Q: What does DFT-r2SCAN give for In2RhCa (Cmcm)?
A: The imaginary part of the dielectric constant due to interband transitions at 0.5 eV is 42, the imaginary part of the dielectric constant due to interband transitions at 0.75 eV is 32, the imaginary part of the dielectric constant due to interband transitions at 1 eV is 29, the imaginary part of the dielectric constant due to interband transitions at 1.25 eV is 29, the imaginary part of the dielectric constant due to interband transitions at 1.5 eV is 18 and the imaginary part of the dielectric constant due to interband transitions at 2 eV is 11.

Q: What does DFT-r2SCAN give for MoNiP2 (Pnma)?
A: The imaginary part of the dielectric constant due to interband transitions at 0.5 eV is 49, the imaginary part of the dielectric constant due to interband transitions at 0.75 eV is 42, the imaginary part of the dielectric constant due to interband transitions at 1 eV is 32, the imaginary part of the dielectric constant due to interband transitions at 1.25 eV is 24, the imaginary part of the dielectric constant due to interband transitions at 1.5 eV is 21 and the imaginary part of the dielectric constant due to interband transitions at 2 eV is 21.